Simulation summary

InMe3 adsorbed on β-Si3N4(0001) with 6.0 Cl and 6.0 NH per nm², coverage 0.67 per nm², reacted: split into InC2H6Cl (with Cl from the surface, unbound) and CH3 (on Si), 1 In-C bond opened by HSE06-D3//r²SCAN+rVV10 (remark: not checked against measurements; other products may be lower) -> reactive adsorption energy relative to the gas-phase molecule (negative = exothermic) -1.35 eV